* perovskite SrZrO3 with 1 La_Sr and 1 Na_Sr substitutions in 8 formula units, lowest arrangement found, stress-free, space group Pm, pseudocubic axes a ≤ b ≤ c: PBEsol (remark: the same calculation in PBEsol on the r2SCAN+rVV10 structure missed its lab check) optical permittivity along a 4.67, optical permittivity along b 4.70, optical permittivity along c 4.70
* NaCl-type MgO with 2 Zn substituted for Mg per 16 formula units, one quasi-random cell, stress-free, space group Fmmm, pseudocubic axes a ≤ b ≤ c: PBEsol on r²SCAN+rVV10 geometries (remark: this method missed its lab check) optical permittivity along a 3.36, optical permittivity along b 3.36, optical permittivity along c 3.36
* NaCl-type SrO with 4 Ba substituted for Sr per 16 formula units, one quasi-random cell, stress-free, space group P1, pseudocubic axes a ≤ b ≤ c: PBEsol on r²SCAN+rVV10 geometries (remark: this method missed its lab check) optical permittivity along a 3.99, optical permittivity along b 3.99, optical permittivity along c 4.00
* rock-salt CaO with 2 Be for Ca in 16 formula units, one quasi-random cell, stress-free, space group P-1, pseudocubic axes a ≤ b ≤ c: PBEsol on r²SCAN+rVV10 geometries (remark: this method missed its lab check) optical permittivity along a 3.69, optical permittivity along b 3.70, optical permittivity along c 3.69